- ordered LaZnSi0.5Ge0.5 (C2/m, no. 12): MGGAC density of states within about 0.4 eV of the Fermi level 0.561 states/eV per atom
- VMo5Ge2 (vanadium molybdenum germanide) (P-4m2, no. 115): HSE06 density of states within about 0.4 eV of the Fermi level 0.428 states/eV per atom